MgAuGa (F-43m, No. 216) by r²SCAN → a 6.195 Å, ρ_calc 8.130 g/cc, mean NN distance 2.683 Å, mean interatomic distance between gallium and its 4 nearest neighbouring atoms 2.683 Å
Al5P3As2 (R3m) by PBEsol → orientationally averaged effective hole mass (harmonic average) 0.345 m0, G_Hill 43.11 GPa, Hill Young's modulus EH 109.8 GPa, C11 146.6 GPa, C12 52.25 GPa
ordered K1.5Na0.5Te (P-4m2, No. 115) by PBEsol → G_Hill 6.46 GPa, Hill Young's modulus EH 17.00 GPa, C11 24.18 GPa, C12 11.83 GPa, C13 10.06 GPa
Mg2BN2Br (C2/c, No. 15), P = 4 GPa by CHGNet 0.3.0 (machine-learned potential) → volume per atom 15 Å^3/atom
MgGa2Te4 (P-42m) by r²SCAN (remark: without LO-TO splitting) → ω_max(Γ) 268 cm-1
Lu2InSe (R-3m, No. 166) by r²SCAN → ρ_calc 9.174 g/cc, mean NN distance 2.877 Å, a 3.821 Å, c 23.36 Å, Lu-site bond length averaged over the 3 nearest neighbours 2.809 Å
Rb3K3OSe2 (Fmm2, No. 42) by HSE06 (remark: without LO-TO splitting) → ω_max(Γ) 345 cm-1
LaHfRh2 (P4/mmm, No. 123) by PBEsol → compression modulus 132 GPa
Bi2SSeTe (P21/m, No. 11) by evGW0@r2SCAN → calculated band gap 0.7 eV
ZnAg (P4/nmm, No. 129) by PBEsol → ρλ figure of merit for c-axis transport 8.735 10⁻¹⁶ Ω m²
TlAlPAs (Cc, No. 9) by rVV10 (remark: doubtful: the gap is so narrow that the bands may be crossed or inverted) → calculated band gap 0.0 eV
LiAuCl2 (I-42d, No. 122) by r²SCAN → wavenumber of the lowest-lying optical phonon at the Brillouin zone centre (negative if imaginary) -76.03 cm-1, orientationally averaged electronic relative permittivity εr,∞ 3.556, polarization-averaged long-wavelength refractive index 1.886